Computed values

tungsten molybdenum oxide (WMoO6) (space group P21, no. 4), -1% (001) biaxial strain
functional: PBEsol
d_max from O to its first coordination shell: 2.078 Å
relative change in the (001) interplanar spacing: 2.836 %